DFT results

1. hydrogen-passivated Si(100)-2×1 surface with a single H on every dimer atom, S atom (in COS; bonded to C, and to Si of the surface) of reacted COS (inserted into a surface Si-Si bond), adsorbate coverage of 0.85 per nm²: HSE06 ΔSCF on r2SCAN+rVV10 geometries (remark: its lab check passed, but had no case like this; other products may be lower) EB(S 2p3/2) (adsorbate-free surface E_vac = 0, calibrated to one experimental line) 166.78 eV
2. F at the Σ13 (431)[-111] symmetric tilt grain boundary in bcc Mo, area per solute atom of 1.01 nm²: RPBE (remark: only its sign in r2SCAN was checked against measurements) change in ideal work of separation per segregant atom, Rice-Wang thermodynamic model, segregant remaining at its as-fractured site (negative if embrittling) -3.06 eV
3. dissociative (e,2e) reaction of gas-phase CHClBr leading to neutral CHCl and the Br⁺ ion: ωB97M-V//ωB97X-D3(BJ) (remark: not checked against measurements; a ground state's spin is unsure) thermochemical threshold at 0 K 14.57 eV
4. amorphous InGaZnO4 (a-InGaZnO4), In atom (bonded to 4 O; 3.73 Å from the defect) at an O vacancy (charge 0; the missing O was bonded to 2 In and 1 Ga; nearest metals Ga at 1.7 Å, In at 1.9 Å, In at 2.7 Å, In at 3.5 Å and In at 3.6 Å): r²SCAN (remark: such values missed their lab check, which had only other elements; a learned potential made the glass) C_Q(¹¹⁵In) -170 MHz, quadrupolar asymmetry parameter ηQ 0.42
5. substitutional N at the O site in amorphous Al2O3 between two Ru(0001) electrodes, 1.4 Å from the outermost atomic plane of the electrode at interface 1, coordinated by 2 Al and 1 Ru, 10.5×10¹³ cm⁻²: HSE06 (remark: one site in one model; the defect moves or rebonds away from this site; run without spin) defect-induced gain in Bader electrons of the electrode 0.25, Bader charge on N -1.26 e
6. MnP-type PdSi: PBEsol + Boltzmann transport (remark: the same calculation in r2SCAN missed its lab check) phonon-limited electrical resistivity along a at 673 K 28.6 μΩ-cm, b-axis phonon-limited resistivity at 673 K 38.4 μΩ-cm, c-axis phonon-limited resistivity at 673 K 36.8 μΩ-cm, phonon-limited electrical resistivity at 673 K, averaged over directions 34.0 μΩ-cm
7. amorphous mixed oxide of indium, gallium and zinc in the atomic proportions 1:3:6, Ga atom (bonded to 4 O; 2.98 Å from the defect) at interstitial H (charge -1; as a hydroxyl; nearest metals Zn at 2.5 Å, Zn at 2.6 Å, In at 2.7 Å, Ga at 3.0 Å and Zn at 3.0 Å): r²SCAN (remark: not checked against measurements; a learned potential made the glass; it may ionize in a larger cell; metals trap two of the electrons, and in HSE06 such forms are almost never as stable as charge +1; includes a lasting rearrangement of the glass; without the cell's charged background, about 0.2 eV higher per unit of positive charge; with the core hole its sign may differ) initial-state ΔBE(Ga 1s) vs. the Ga mean in the defect-free film -0.14 eV, initial-state Ga 1s core-level binding energy shift relative to the same atom in the defect-free structure -0.05 eV
8. gas-phase ion-pair formation e⁻ + Zn(CH2Ph)Cl → Zn(CH2Ph)⁺ + Cl⁻ + e⁻: r2SCAN-D4//ωB97X-D3(BJ) (remark: not checked against measurements) thermochemical threshold at 0 K 7.67 eV